First-principles data

gallium(III) nitride, Mg replacing Ga (MgGa), charge 0, spin 1/2, about C1 symmetry, nucleus: N with 4 Ga at 1.94 to 1.96 Å, 3.13 Å from the atom with the most spin, mean of 2 alike by r²SCAN on HSE06 geometries (remark: may not be the lowest state of this charge; the cell is far too small for this state; in a test radical the isotropic part was over 25% off the all-electron value) => isotropic hyperfine parameter A_iso of ¹⁴N 1.23 MHz, dipolar hyperfine coupling T of ¹⁴N (A∥ = A_iso + 2T) 1.26 MHz
monoclinic HZO [Pc], N replacing O (NO), polar orthorhombic phase, Hf and Zr in alternate (001) planes, charge 0, spin 1/2, on the O site with 2 Hf and 1 Zr at a mean 2.11 Å, about C1 symmetry, nucleus: N with 2 Hf at 2.10 to 2.18 Å and 1 Zr at 2.20 Å, part of the defect and with the most spin by PBEsol on HSE06 geometries (remark: this charge is never the stable one) => isotropic hyperfine parameter A_iso of ¹⁴N 15.0 MHz, dipolar hyperfine coupling T of ¹⁴N (A∥ = A_iso + 2T) 33.0 MHz, ¹⁴N quadrupole coupling constant e²qQ/h 5.62 MHz, Voronoi atomic spin population ρ 0.755 electrons
orthorhombic disilicon dinitride oxide [Cmc2₁], F–vacancy defect pair (FO–VSi), charge -1, spin 1, about C1 symmetry, nucleus: N with 2 Si at 1.64 to 1.65 Å, 3.1 Å from the atom with the most spin by DD-PBE0 on HSE06 geometries => isotropic hyperfine parameter A_iso of ¹⁴N 21.0 MHz, dipolar hyperfine coupling T of ¹⁴N (A∥ = A_iso + 2T) 3.08 MHz, ¹⁴N quadrupole coupling constant e²qQ/h -1.71 MHz, Voronoi atomic spin population ρ 0.133 electrons
beta-silicon nitride, native Si interstitial (Siᵢ), charge -1, spin 1/2, about Cs symmetry, nucleus: N with 3 Si at 1.74 to 1.76 Å, 3.07 Å from the atom with the most spin, mean of 2 alike by HSE => isotropic hyperfine parameter A_iso of ¹⁴N 3.61 MHz, dipolar hyperfine coupling T of ¹⁴N (A∥ = A_iso + 2T) 0.88 MHz, ¹⁴N quadrupole coupling constant e²qQ/h -2.42 MHz, quadrupole asymmetry parameter 0.03, Voronoi atomic spin population ρ 0.023 electrons, PAW-sphere s spin population of the atom 0.001 electrons
alpha-quartz silicon dioxide [P3₂21], N–Cu defect pair (N_O–Cuᵢ), charge -1, spin 1/2, about C1 symmetry, nucleus: N with 2 Si at 1.64 Å and 1 Cu at 1.90 Å, part of the defect, 1.9 Å from the atom with the most spin by r²SCAN on HSE06 geometries (remark: this charge is never the stable one; in a test radical the isotropic part was over 25% off the all-electron value) => isotropic hyperfine parameter A_iso of ¹⁴N 15.5 MHz, dipolar hyperfine coupling T of ¹⁴N (A∥ = A_iso + 2T) 2.03 MHz
c-boron nitride, vacancy on the B sublattice (VB), charge 0, spin 3/2, about Td symmetry, nucleus: N with 3 B at 1.52 Å, with the most spin, mean of 4 alike by HSE => isotropic hyperfine parameter A_iso of ¹⁴N 17.8 MHz, dipolar hyperfine coupling T of ¹⁴N (A∥ = A_iso + 2T) 10.8 MHz, ¹⁴N quadrupole coupling constant e²qQ/h 2.21 MHz, quadrupole asymmetry parameter 0.00, Voronoi atomic spin population ρ 0.609 electrons, PAW-sphere s spin population of the atom 0.027 electrons
ferroelectric orthorhombic hafnia, N replacing O (NO), charge 0, spin 1/2, on the O site with 3 Hf at a mean 2.10 Å, about C1 symmetry, nucleus: N with 3 Hf at 2.10 to 2.18 Å, part of the defect and with the most spin by DD-PBE0 on HSE06 geometries (remark: the electron may be partly the host's own) => isotropic hyperfine parameter A_iso of ¹⁴N 17.9 MHz, dipolar hyperfine coupling T of ¹⁴N (A∥ = A_iso + 2T) 36.8 MHz, ¹⁴N quadrupole coupling constant e²qQ/h 6.09 MHz, Voronoi atomic spin population ρ 0.833 electrons
4H-silicon carbide, F–N defect pair (FC–NC), 4H polytype, charge -1, spin 1/2, on the hexagonal site of C and the quasi-cubic site of C, about C1 symmetry, nucleus: N with 3 Si at 1.73 to 1.80 Å, part of the defect, 3.96 Å from the atom with the most spin by r²SCAN on HSE06 geometries (remark: in a test radical the isotropic part was over 25% off the all-electron value) => isotropic hyperfine parameter A_iso of ¹⁴N 0.08 MHz, dipolar hyperfine coupling T of ¹⁴N (A∥ = A_iso + 2T) 0.11 MHz
sapphire (aluminum oxide), N–H defect pair (N_O–Hᵢ), charge -1, spin 1/2, about C1 symmetry, nucleus: N with 4 Al at 1.82 to 1.89 Å, part of the defect, 3.55 Å from the atom with the most spin by DD-PBE0 on HSE06 geometries (remark: this charge is never the stable one) => isotropic hyperfine parameter A_iso of ¹⁴N -0.13 MHz, dipolar hyperfine coupling T of ¹⁴N (A∥ = A_iso + 2T) 0.09 MHz, ¹⁴N quadrupole coupling constant e²qQ/h -0.61 MHz, Voronoi atomic spin population ρ -0.001 electrons
anatase TiO2 [I41/amd], N on O's site, charge +2, spin 1/2, about Cs symmetry, nucleus: N with 1 O at 1.37 Å and 3 Ti at 1.97 to 2.69 Å, part of the defect and with the most spin by DD-PBE0 on HSE06 geometries (remark: this charge is never the stable one) => isotropic hyperfine parameter A_iso of ¹⁴N 24.4 MHz, dipolar hyperfine coupling T of ¹⁴N (A∥ = A_iso + 2T) 36.8 MHz, Voronoi atomic spin population ρ 0.698 electrons
aluminum nitride, C–vacancy defect pair (CN–VAl), charge -1, spin 1/2, about Cs symmetry, nucleus: N with 3 Al at 1.87 to 1.89 Å, with the most spin by PBEsol on HSE06 geometries (remark: this charge is never the stable one) => isotropic hyperfine parameter A_iso of ¹⁴N 20.2 MHz, dipolar hyperfine coupling T of ¹⁴N (A∥ = A_iso + 2T) 27.6 MHz, ¹⁴N quadrupole coupling constant e²qQ/h 3.85 MHz, Voronoi atomic spin population ρ 0.609 electrons